crystal & space group & system & functional & result & expt. \\
\hline
AlPt12Si3 & P4/mmm & - & PBEsol & cell volume per atom 14.5 Å3/atom & - \\
Rh5Sn3 & Cmmm & -3.6% biaxial strain in the (001) plane & SCAN & average DOS within approximately ±0.2 eV of the Fermi level 0.574 states/eV per atom & - \\
Co3Fe2Ge & P-3m1 & - & AM05+SOC & net spin moment 1.62 μB/atom & - \\
AuNiSn & P-62m & - & r²SCAN+rVV10 & formation energy per atom 0.07 eV per atom & - \\
AlHgSbSe & R3m & - & r2SCAN & VRH shear modulus G 23.33 GPa; E_Hill 60.65 GPa; C11 82.50 GPa; C12 32.05 GPa; C13 31.45 GPa; C33 100.8 GPa & - \\
R-phase bismuth ferrite & - & -1% biaxial strain in the (11-20) plane & HISS & net spin moment 0.00 μB/atom & BiFeO3 (perovskite): saturation moment per atom = 0.01 μB (in a saturating field, 5 K, weak ferromagnetism of canted antiferromagnet, epitaxial film, SQUID magnetometry) \\
Ag2Co2In3Sb3 & P3m1 & at 8 GPa & vdW-DF2 & cell volume per atom 22.4 Å3/atom & - \\
Ge3IrSr & I4mm & -0.75% uniaxial strain along [110] & MACE-MPA-0 (machine-learned potential) & strain energy per atom 0.292 meV/atom; uniaxial stress (tension positive) -0.603 GPa & - \\
Cr2U & Imma & - & r2SCAN & wavenumber of the lowest-lying optical phonon at the Brillouin zone centre (negative if imaginary) 94.86 cm-1 & - \\
lead zinc tungstate & I4/m & at 6 GPa & HSE06 & cell volume per atom 12.4 Å3/atom & - \\
potassium hexaiodotellurate & R-3 & - & rVV10 & wavenumber of the lowest-lying optical phonon at the Brillouin zone centre (negative if imaginary) 23.55 cm-1 & - \\
BeCdSiO4 & I-4 & - & SevenNet-0+D3(BJ) (machine-learned potential) & K0 105 GPa & - \\